At the HSE06 ΔSCF on r2SCAN geometries level, a Zn atom (with a share of the trapped electrons; neighbours O at 2.02, 2.04 and 2.04 Å; nearest metal In at 2.57 Å; 2.3 Å from the defect) at interstitial H (charge -1; as a hydroxyl; nearest metals Zn at 2.3 Å, Ga at 2.3 Å, In at 2.5 Å, Ga at 2.8 Å and Ga at 3.0 Å) in amorphous In-Ga-Zn oxide (In:Ga:Zn = 1:4:1) (remark: not checked against measurements; a learned potential made the glass; metals trap two of the electrons, and in HSE06 such forms are almost never as stable as charge +1; without the cell's charged background, about 0.2 eV higher per unit of positive charge) shows an EB(Zn 2p) − ⟨EB(Zn 2p, defect-free film)⟩ of 0.02 eV.

At the HSE06 level, La on Hf's site next to Ta on Hf's site in HfO2 (space group Pca21) (in its lowest form at each charge) (remark: the supercell may bias an open shell's anisotropy; not checked against measurements) shows a lowest principal elastic dipole moment at charge -1 and EF = Ev (positive sign: defect expands the lattice) of 13.5 eV, an intermediate principal component of the defect elastic dipole in charge state -1, Fermi energy at the valence-band maximum, positive for a defect that expands the host of 15.7 eV and a largest principal value of the elastic dipole tensor in charge state -1 with the Fermi level at the VBM (positive for lattice expansion) of 24.9 eV.

According to binary-encounter-Bethe (BEB) theory on G0W0 levels//ωB97X-D3(BJ), gaseous Mo(C2H4)(CO)4 (name: tetracarbonyl(ethylene)molybdenum) (remark: not checked against measurements) has a maximum total electron-impact ionization cross section of 24.0 Å² and an electron energy at the ionization cross section maximum of 81 eV.

According to transition-state theory on rev-vdW-DF2//r2SCAN+rVV10, the reaction Ga(CH3)3(g) → Ga(CH3)2* + CH3* (dissociative adsorption; Ga(CH3)2 goes to the Sb atom and CH3 to the Ga atom) at two bonded surface atoms (bare Ga and bare Sb) on bare GaAs(110) surface (1.35 nm² slab cell) (remark: r2SCAN+rVV10 missed its lab check on barriers) has a log10(rate/s⁻¹) per free site from the gas at 1 Torr, 400 °C of 1.8, a log10(rate/s⁻¹) per free site from the gas at 1 Torr, 550 °C of 1.4, a log10(rate/s⁻¹) per free site from the gas at 1 Torr, 700 °C of 1.2, a log10 of the surface reaction rate constant in s⁻¹, starting from the adsorbed state, at 400 °C of 10.6, a log10 of the surface reaction rate constant in s⁻¹, starting from the adsorbed state, at 550 °C of 11.0 and a log10 of the surface reaction rate constant in s⁻¹, starting from the adsorbed state, at 700 °C of 11.2.

According to PBEsol, the band of the Hf-O stretch of O bonded to Hf and two Zn (mixed with the symmetric Zn-O stretch of O bonded to Hf and two Zn; one mode per cell) at the reacting site before the step O-HfCl3* + H2O → O-HfCl2(OH)* + HCl (earlier: HfCl4 binds at O-H and loses Cl as HCl) on amorphous InGaZnO₄ slab bearing 6.9 OH per square nanometer of surface (lateral cell size 1.2 nm²) (remark: not checked against measurements; one small patch, and a learned potential made the glass; other bonds also changed, which the equation doesn't show; rough, from few k-points) has an IR intensity per cell summed over both in-plane directions of 66 km/mol.

At the PBEsol on r2SCAN geometries level, vacancy-mediated migration of Ti in vanadium aluminum carbide (V₂AlC) (space group P6₃/mmc) (replacing aluminum, with an aluminum-site vacancy as its partner) (remark: not checked against measurements) shows an impurity–vacancy binding energy (positive if attractive) of -0.02 eV.

At the transition-state theory on PBEsol level, a lone Cr adatom at a square-microfaceted A step on Pt(111) (remark: the same calculation in r2SCAN+rVV10 missed its lab check on barriers) shows a terrace hopping rate per path at 25 °C of 5.9e+09 s⁻¹, a terrace hopping rate per path at 100 °C of 2e+10 s⁻¹ and a terrace hopping rate per path at 250 °C of 8.1e+10 s⁻¹.

At the PBEsol level, a triangular 15-atom Rh island on the (111) surface of Rh (space group Fm-3m) (unreconstructed, one layer high on the crystal's own sites, 6×6 cell, bounded by A steps (square microfacets)) shows an E_vac − EF of 4.84 eV.

At the r2SCAN level, fluorine at a Σ5 coincidence-site-lattice symmetric tilt boundary in fcc Al, (310) plane and [001] tilt axis (occupying Al lattice sites, 0.99 solutes per nm²) shows a min. F-Al interatomic distance, d_min of 1.82 Å and a GB expansion along the plane normal, referenced to the clean GB of -0.01 Å.

According to ωB97X-D3(BJ), the initial complex formed between SiBr₃OH and H₂O in the gas phase before protolytic cleavage to SiBr₂(OH)₂ and HBr (multiplicity: singlet) has a H-Br bond distance (bond that forms during the reaction) of 3.21 Å and a Mayer bond order of the H–Br bond formed in the reaction of 0.00.

According to RPBE//rev-vdW-DF2, the reaction Rh(CH2CHCH2)(CO)2* → Rh(CH2CCH2)(CO)2* + H* on Si-terminated MnP-type RhSi(011) (axes b < a < c) precovered with 3.8 N(CH3)2 per nm² (simulation cell of 1.58 nm² in the surface plane) (remark: the barrier may be too low, as DFT didn't follow the whole path) has a transition-state energy referenced to the vapor-phase reactant of 2.55 eV and a change in transition-state energy from the clean surface, with both energies relative to the gas of 1.87 eV.

According to B3LYP-D4/C-PCM, the first transition state in the aqueous cleavage of the Si-N bond of Si(NH2)2F-N(SiH3)2 (a cluster model of silicon nitride) by H2PO4⁻ (3 further explicit waters, etchant at 1 mol/L, associative path; at this point: Si-O forms and H transfer) has a Si–N distance to the leaving group of 1.723 Å, a modulus of the imaginary frequency ωi of 94 cm⁻¹, a length of the partially formed Si-O bond of 2.350 Å and a ∠(forming bond, bond to LG) of 81 degrees.